At the r2SCAN level, ScHf2N3 (P63/mmc) shows a volume per atom of 11.7 Å³/atom. According to r2SCAN+rVV10, LiSr4BiTe3 (Pbcm) has a volume per atom of 34.8 Å³/atom. According to r2SCAN, AuInSe2 (R-3m) has a volume per atom of 27.6 Å³/atom. At the r2SCAN level, La22YThOTe46 (P1) shows a volume per atom of 32.8 Å³/atom. At the r2SCAN level, FeSi15H14 (P3) shows a volume per atom of 14.6 Å³/atom. At the r2SCAN level, LiAgCu2I4 (I-42m) shows a volume per atom of 30.5 Å³/atom. At the r2SCAN+rVV10 level, KSrMnTaO6 (F-43m) shows a volume per atom of 11.6 Å³/atom. At the r2SCAN level, CsC8 (P63/mmc) shows a volume per atom of 14.4 Å³/atom.